r²SCAN gives Co4Ge3La2P (P4mm) a magnetization M of 0.34 Bohr magnetons per atom.

r²SCAN gives FePd3S6Tl2 (P-3m1) a magnetization M of 0.00 Bohr magnetons per atom.

r²SCAN+rVV10 predicts that GdP2S8Tl3 (P21) has a magnetization M of 0.50 Bohr magnetons per atom.

r²SCAN gives potassium lead copper nitrite (Fmmm) a magnetization M of 0.05 Bohr magnetons per atom.

r²SCAN+U predicts that O6RbReU (Imm2) has a magnetization M of 0.00 Bohr magnetons per atom.

r²SCAN gives Ru(TeO3)2 (P21/c) a magnetization M of 0.00 Bohr magnetons per atom.

r²SCAN+U+rVV10 gives Ag2Cl9K3V (P-3m1) a magnetization M of 0.20 Bohr magnetons per atom.

r²SCAN predicts that CeLiSe4U2 (P2/m) has a magnetization M of 0.64 Bohr magnetons per atom.

r²SCAN gives InSc3Zn (Cmcm) a magnetization M of 0.39 Bohr magnetons per atom.

r²SCAN predicts that CaCrOTe2 (C2/m) has a magnetization M of 0.00 Bohr magnetons per atom.

r²SCAN predicts that AgF8Na2Zn (P-1) has a magnetization M of 0.00 Bohr magnetons per atom.

r²SCAN+rVV10 gives TaTe8V3 (R-3m) a magnetization M of 0.41 Bohr magnetons per atom.

r²SCAN+U predicts that CrLiO4Rb2 (Fddd) has a magnetization M of 0.00 Bohr magnetons per atom.

r²SCAN+rVV10 predicts that BiEuLi (Pnma) has a magnetization M of 2.33 Bohr magnetons per atom.

r²SCAN gives Pd2Pt4Rh3 (C2/m) a magnetization M of 0.61 Bohr magnetons per atom.

r²SCAN+rVV10 gives NpPaRb2Te4 (P2/m) a magnetization M of 0.75 Bohr magnetons per atom.

r²SCAN+rVV10 predicts that C18H20CoN4O6 (P-1) has a magnetization M of 0.06 Bohr magnetons per atom.

r²SCAN gives Fe2Ni7 (P-31m) a magnetization M of 1.19 Bohr magnetons per atom.

r²SCAN predicts that La2Co3NiSi4 (P-4m2) has a magnetization M of 0.00 Bohr magnetons per atom.

r²SCAN predicts that CrNi6Sn (P4/mmm) has a magnetization M of 0.27 Bohr magnetons per atom.

r²SCAN gives B2CoTi2 (Cmmm) a magnetization M of 0.22 Bohr magnetons per atom.

r²SCAN+U predicts that Co6OF11 (Amm2) has a magnetization M of 0.06 Bohr magnetons per atom.

r²SCAN+U gives CuFe4MnO8 (F-43m) a magnetization M of 1.00 Bohr magnetons per atom.

r²SCAN predicts that As4CoIr3La2 (P-4m2) has a magnetization M of 0.00 Bohr magnetons per atom.